InAs (F-43m) with Hf on 3.12% of the In sites (5.6×10²⁰ cm⁻³), periodic array of neutral dopants, at the undoped r2SCAN+rVV10 lattice, no spin-orbit coupling / LAK on r²SCAN geometries (remark: not checked against measurements; dopant states pin the Fermi level, so the carrier count is an estimate) / share of the conduction band edge on Hf 0.6 % / spin splitting of the conduction band edge (minority minus majority) 0.008 eV
restructured bare β-Si3N4(0001) surface, one impact of a neutral 50 eV Ar atom, angle of incidence 30° (normal = 0°), 0.99 Å from N 1.7 Å below the top and 1.98 Å from Si 1.9 Å below the top, 0 K, frame of highest force on the projectile / r²SCAN molecular dynamics (remark: one trajectory, not a mean) / force on the projectile 40.8 eV/Å / distance from the projectile to the nearest Si atom 1.54 Å / depth of the projectile (below the host's highest atom, negative above it) 1.20 Å / kinetic energy of the projectile 14.85 eV
BN (F-43m), C on B's site next to Mg on B's site, charge -1, spin 1/2, about C1 symmetry, nucleus: C with 3 N at 1.40 to 1.48 Å, part of the defect and with the most spin / PBEsol on HSE06 geometries (remark: this charge is never the stable one) / isotropic ¹³C hyperfine coupling a 153 MHz / axial ¹³C hyperfine coupling b (A∥ = a + 2b) 58.1 MHz / net spin on the atom (in its Voronoi cell) 0.451 electrons
gas-phase reaction GeCl4 + (CH3)3CNH2 → GeCl3NHC(CH3)3 + HCl / ωB97M-V//ωB97X-D3(BJ) / Eckart tunneling factor at the highest transition state (100 °C) 1 / Eckart tunneling factor at the highest transition state (200 °C) 1 / Eckart tunneling factor at the highest transition state (300 °C) 1 / Eckart tunneling factor at the highest transition state (400 °C) 1
HfO2/SiO2/strained-Si0.5Ge0.5(001) stack (Si in-plane lattice parameter), added P atom (bonded to 1 O at 1.66 Å, 1 Si at 2.29 Å and 1 Ge at 2.34 Å; 0.5 Å into the Si0.5Ge0.5 from the Si0.5Ge0.5/SiO2 interface at the channel's upper face) at a Si dangling bond (backed by one Ge, one O and one Si) with P in place of the Si (charge 0; 0.5 Å into the Si0.5Ge0.5 from the Si0.5Ge0.5/SiO2 interface at the channel's upper face) in a stack / HSE06 ΔSCF (remark: atoms' shifts narrowly missed their lab check; one small model of the interface; the alloy is an ordered stand-in) / core-level P 2p3/2 binding energy (from the valence band maximum of Si0.5Ge0.5, calibrated to one measured line) 130.00 eV
c-Si, zinc-bismuth pair (Zn_Si–Bi_Si), charge 0, spin 1/2, about Cs symmetry, nucleus: Si with 4 Si at 2.35 to 2.36 Å, 6.05 Å from the atom with the most spin, mean of 2 alike / HSE06 (remark: probably depends on the cell's size) / net spin on the atom (in its Voronoi cell) 0.026 electrons / net s spin on the atom (in its PAW sphere) 0.001 electrons / net p spin on the atom (in its PAW sphere) 0.011 electrons / net d spin on the atom (in its PAW sphere) 0.001 electrons
gaseous Nb(O)Et3⁻, doublet, anion of: triethyloxoniobium / ωB97X-D3(BJ) / Hirshfeld charge on the Nb atom 0.64 e / Hirshfeld charge on the O atom -0.54 e / least positive Hirshfeld charge on one ethyl ligand -0.38 e / most positive Hirshfeld charge on one ethyl ligand -0.35 e / Hirshfeld spin population on the Nb atom 0.84 / Hirshfeld spin population on the O atom 0.00
hydroxylated monoclinic HfO2 (001) with a bridging OH density of 7.6 nm⁻², reaction O-H* + (O)2Zr(NMe2)2* → (O)3Zr(NMe2)* + HNMe2 (later ligand exchange; following O-H* + Zr(NMe2)4 → O-Zr(NMe2)3* + HNMe2 and then O-H* + O-Zr(NMe2)3* → (O)2Zr(NMe2)2* + HNMe2; the grafted Zr is bonded to three O of the surface), slab area 1.06 nm² per cell / transition-state theory on rev-vdW-DF2//r²SCAN+rVV10 (remark: r2SCAN+rVV10 missed its lab check on barriers; may be largely strain) / log10 of the rate constant of crossing the barrier in s⁻¹ (100 °C) 6.4 / log10 of the rate constant of crossing the barrier in s⁻¹ (200 °C) 7.9 / log10 of the rate constant of crossing the barrier in s⁻¹ (300 °C) 8.9 / log10 of the rate constant of crossing the barrier in s⁻¹ (400 °C) 9.7
alpha-Al2O3 (R-3c), fluorine interstitial defect, q = +1, without phonon-carrier scattering, orientational average / PBEsol (partly with r²SCAN force constants) + T-matrix and Boltzmann transport (remark: the same calculation in r2SCAN missed its lab check on dopants that give free carriers; the defect's scattering is probably a little low; may not be converged in the phonon mesh) / threshold defect concentration (lowering the lattice thermal conductivity at 300 K by 10%) 3.2e+19 cm⁻³ / threshold defect concentration (lowering the lattice thermal conductivity at 300 K by 50%) 4.6e+20 cm⁻³
Ta4N5 (I4/m), rhodium diffusing interstitially / r²SCAN / Bader charge of Rh (at the transition state) -0.04 e / magnetic moment of Rh (at the transition state) 0 μB / relaxation volume (at the transition state) 16.9 Å³ / shortest Rh-N distance (at the transition state) 2.00 Å
one Sb atom on free-standing monolayer GaS with one S vacancy in the upper face / rev-vdW-DF2 on r²SCAN+rVV10 geometries (remark: not checked against measurements; may not be converged) / barrier to pass through the sheet from its deepest site 3.53 eV
unsupported (100) nanosheet comprising 8 cationic layers of t-Hf0.5Zr0.5O2 (P42/nmc), indexing cell 3.6 × 3.6 × 5.2 Å, alternate-plane Hf/Zr order, adsorbate per face: 1 O as peroxide per 37 Å² / HSE06 on r²SCAN+rVV10 geometries (remark: not checked against measurements) / energy of the crystal that it was cut from relative to the bulk monoclinic (P21/c) phase 124.3 meV per cation
wurtzite AlN (P63mc), Mg on Al's site next to interstitial H, charge -1, spin 1/2, about Cs symmetry / DD-PBE0 on HSE06 geometries (remark: this charge is never the stable one) / net spin on all the Al atoms 0.08 electrons / net spin on all the H atoms 0.53 electrons / net spin on all the Mg atoms 0.00 electrons / net spin on all the N atoms 0.40 electrons
zinc-blende ZnS, sodium-sodium pair (Na_Zn–Na_Zn), lowest-energy configuration for each charge state / r²SCAN (remark: not checked against measurements) / relaxation volume (charge 0) 21.5 Å³ / slope of the formation energy with tensile biaxial strain in the (001) plane (charge 0, minimum over orientations) -131 meV/% / slope of the formation energy with tensile biaxial strain in the (001) plane (charge 0, maximum over orientations) 8 meV/% / slope of the formation energy with tensile strain under uniaxial stress along [110] (charge 0, minimum over orientations) -75 meV/% / slope of the formation energy with tensile strain under uniaxial stress along [110] (charge 0, maximum over orientations) 52 meV/%
zinc-blende InP (F-43m), Cr on In's site, in its lowest form at each charge / HSE06 / transition level above the valence band top at a hydrostatic volume change of -1.5% (0/-1) 0.801 eV / transition level above the valence band top at a hydrostatic volume change of +1.5% (0/-1) 0.755 eV / transition level above the valence band top at -2% biaxial strain in the (001) plane in the most favourable orientation (0/-1) 0.774 eV / transition level above the valence band top at +2% biaxial strain in the (001) plane in the most favourable orientation (0/-1) 0.578 eV / transition level above the valence band top at -1% strain under uniaxial stress along [110] in the most favourable orientation (0/-1) 0.728 eV / transition level above the valence band top at +1% strain under uniaxial stress along [110] in the most favourable orientation (0/-1) 0.756 eV
unsupported (100) thin film of β-phase (C2/m) Ga2O3 with a thickness of 6 cation layers, Miller-indexed on a 12.2 × 3.0 × 5.8 Å cell, 2×1 surface supercell, no adsorbates, 1 In replacing Ga per 35 Å² cell in the first subsurface cation layer / one-shot HSE06 on r²SCAN+rVV10 orbitals and geometries (remark: not checked against measurements; the k-mesh can miss a band edge) / ionisation energy (face near the dopants) 8.02 eV / ionisation energy (far face) 8.18 eV / electron affinity (face near the dopants) 4.10 eV / electron affinity (far face) 4.27 eV / computed band gap (counting any surface states) 3.92 eV
Sb3/Rh(111), lowest-energy geometry found, no chemical reaction with the support / RPBE (remark: the same calculation in r2SCAN+rVV10 missed its lab check) / binding energy per atom against isolated adatoms (positive if bound) -0.03 eV / energy to detach one atom as an isolated adatom -0.07 eV / binding energy per atom against free atoms (positive if bound) 3.95 eV
NbSi2 (P6222), Co in solid solution, chemical-potential range limited by precipitation of the pure elements or by vacancies forming spontaneously, without other compounds as competing phases / PBEsol on r²SCAN geometries (remark: the same calculation in r2SCAN missed its lab check) / equilibrium activation energy of diffusion by Si vacancies, from its most stable site (Nb-rich) 2.37 eV / equilibrium activation energy of diffusion by Si vacancies, from its most stable site (Si-rich) 4.90 eV
a-InGaZnO (In:Ga:Zn = 2:3:1), In atom (bonded to 4 O at 2.01 to 2.10 Å), undefected host, quenched structure no. 4 / r²SCAN (remark: such values missed their lab check, which had only other elements; a learned potential made the glass) / quadrupole coupling C_Q of ¹¹⁵In -315 MHz / field-gradient asymmetry η 0.58
ZrN (Fm-3m), unsupported (100) film with a thickness of 2.29 nm, made, thickness of 10 atomic planes / r²SCAN (remark: this method missed its lab check on elements' work functions) / work function 2.12 eV
strontium interstitial in amorphous Si2N2O, E_F at midgap / r²SCAN (remark: not checked against measurements; a learned potential made the glass; no lower charge was tried; the guest binds to a flaw of the glass in some cells) / most stable charge state 0.00 e
a-GaZnO (Ga:Zn = 2:1), O atom (bonded to 2 Ga and 1 Zn; 3.06 Å from the defect) at an O vacancy (charge +2; the missing O was bonded to 2 Ga and 1 Zn; nearest metals Zn at 2.2 Å, Ga at 2.7 Å, Ga at 3.3 Å, Ga at 3.5 Å and Zn at 3.5 Å) / LAK on r²SCAN geometries (remark: such values missed their lab check; a learned potential made the glass) / quadrupole coupling C_Q of ¹⁷O 4.55 MHz
gas-phase addition reaction of RuO4 with H2S giving RuO3(OH)(SH) / PW6B95-D3(BJ)//ωB97X-D3(BJ) (remark: not checked against measurements; a species has a lower, rearranged form; a ground state's spin is unsure) / reaction enthalpy at 298 K 48.1 kJ/mol
a-InGaO (In:Ga = 1:5), metal atom (of those within 4 Å) whose 1s level changes most at interstitial H (charge +1) / LAK on r²SCAN geometries (remark: such values missed their lab check, which had only other elements; a learned potential made the glass; some sites include a lasting rearrangement of the glass) / size of the quadrupole coupling C_Q of ¹¹⁵In (mean over 8 sites where that is In) 245 MHz / size of the quadrupole coupling C_Q of ¹¹⁵In (lowest of 8 sites where that is In) 188 MHz / size of the quadrupole coupling C_Q of ¹¹⁵In (highest of 8 sites where that is In) 355 MHz / scatter (1σ) of the size of the quadrupole coupling C_Q of ¹¹⁵In (over 8 sites where that is In) 55 MHz / size of the quadrupole coupling C_Q of ¹¹⁵In (mean over the 3 sites where it's bonded to 5 O) 223 MHz / size of the quadrupole coupling C_Q of ¹¹⁵In (mean over the 5 sites where it's bonded to 6 O) 258 MHz